Formula	Theory	Valence band offset (film relative to the substrate) [eV]	Conduction band offset (film relative to the substrate) [eV]
rhombohedral LaAlO$_{3}$(01-12)/PbTe(100) heterointerface	r²SCAN+rVV10 with HSE06 band edges	-1.59	3.50
Bi$_{2}$Sn$_{2}$O$_{7}$(110)/BeSe(110) heterointerface	r²SCAN+rVV10 with HSE06 band edges	-1.87	-1.83